With r2SCAN, we obtain for Zn12Ni5Ca2 (space group R-3m) a nearest neighbours (Ni–Zn) of 2.46 Å, a nearest neighbours (Ni–Ni) of 2.48 Å and a nearest neighbours (Ca–Ni) of 2.98 Å.